When hexagonal trisodium antimonide [P6₃/mmc, no. 194] is calculated with PET-OMAD-S (machine-learned potential) (remark: without LO-TO splitting), the highest optical phonon frequency at Γ is 196 cm⁻¹.
We ran PBEsol on HgPb₂ZnTe₄ (mercury lead zinc telluride) [C2/m, no. 12] (using the HgSn₂ZnTe₄ cell parameters) (remark: without LO-TO splitting) and found that its highest optical phonon frequency at Γ is 133 cm⁻¹.
We ran PBEsol on Mg₂STe [R3m, no. 160] ((0001)-plane biaxial strain: +4.5%) (remark: without LO-TO splitting) and found that its highest optical phonon frequency at Γ is 335 cm⁻¹.
We ran PBEsol on Sr₉Te₂Se [C2/m, no. 12] (remark: without LO-TO splitting) and found that its highest optical phonon frequency at Γ is 130 cm⁻¹.
When RbMgSbI6 [P312] (at 4 GPa) is calculated with BEEF-vdW (remark: without LO-TO splitting), the highest optical phonon frequency at Γ is 229 cm⁻¹.
We ran WC on AuHg₂GaTe₄ (gold mercury gallium telluride) [I4̄2m, no. 121] (remark: without LO-TO splitting) and found that its highest optical phonon frequency at Γ is 200 cm⁻¹.
When RhAuCu₄ intermetallic [F4̄3m, no. 216] is calculated with PET-MAD-S 1.6 (machine-learned potential) (remark: without LO-TO splitting), the highest optical phonon frequency at Γ is 376 cm⁻¹.
We ran r2SCAN on CuAg₂SnTe₄ (copper silver tin telluride) [I4̄2m, no. 121] (remark: without LO-TO splitting) and found that its highest optical phonon frequency at Γ is 175 cm⁻¹.